the reactant complex of the gas-phase ligand exchange Ti(CH3)2CpCl + Al(CH3)3 → Ti(CH3)3Cp + Al(CH3)2Cl (2S+1 = 1) was studied in PBE0-D3(BJ)//ωB97X-D3(BJ) (remark: not checked against measurements), where its relative enthalpy at 298 K (vs. separated reactants) equals -43.0 kJ mol⁻¹.

an intermediate of the gas-phase ligand exchange Hf(N(CH3)2)4 + AlH(CH3)2 → HfH(N(CH3)2)3 + Al(N(CH3)2)(CH3)2 (singlet state, old and new bonds both present) was studied in PW6B95-D3(BJ)//ωB97X-D3(BJ) (remark: not checked against measurements), where its relative enthalpy at 298 K (vs. separated reactants) equals -163.7 kJ mol⁻¹.

Within PBE0-D3(BJ)//ωB97X-D3(BJ), the product complex (PC) for Mo(OH)F$_5$ + H$_2$O → Mo(OH)$_2$F$_4$ + HF (protolysis, gas phase) (2S+1 = 1) (remark: not checked against measurements) is found to have a relative enthalpy at 298 K (vs. separated reactants) of -33.0 kJ mol⁻¹.

the pre-reaction complex of the gas-phase protolysis Zr(CH$_3$O)Cl$_3$ + CH$_3$OH → Zr(CH$_3$O)$_2$Cl$_2$ + HCl (2S+1 = 1) was studied in PBE0-D3(BJ)//ωB97X-D3(BJ) (remark: not checked against measurements), where its relative enthalpy at 298 K (vs. separated reactants) equals -73.7 kJ mol⁻¹.

the product complex of the gas-phase protolysis W((CH3)3CN)2(N(CH3)2)2 + CH3OH → W((CH3)3CN)2(N(CH3)2)(CH3O) + HN(CH3)2 (2S+1 = 1) was studied in PW6B95-D3(BJ)//ωB97X-D3(BJ) (remark: not checked against measurements), where its relative enthalpy at 298 K (vs. separated reactants) equals -71.4 kJ mol⁻¹.

Within PBE0-D3(BJ)//ωB97X-D3(BJ), the product adduct in the gas-phase ligand-exchange reaction of GeCl$_4$ with Ga(CH$_3$)$_3$ to give GeCl$_3$CH$_3$ and Ga(CH$_3$)$_2$Cl (2S+1 = 1) (remark: not checked against measurements) is found to have a relative enthalpy at 298 K (vs. separated reactants) of -132.5 kJ mol⁻¹.

the product complex of the gas-phase abstraction Mo((CH3)3CN)2Cl2 + CH3 → Mo((CH3)3CN)2Cl + CH3Cl (doublet) was studied in PBE0-D3(BJ)//ωB97X-D3(BJ) (remark: not checked against measurements), where its relative enthalpy at 298 K (vs. separated reactants) equals 17.0 kJ mol⁻¹.

an intermediate of the gas-phase ligand exchange AlF3 + Ga(CH3)3 → Al(CH3)F2 + Ga(CH3)2F (singlet, with both the old and the new bonds) was studied in PW6B95-D3(BJ)//ωB97X-D3(BJ) (remark: not checked against measurements), where its relative enthalpy at 298 K (vs. separated reactants) equals -118.3 kJ mol⁻¹.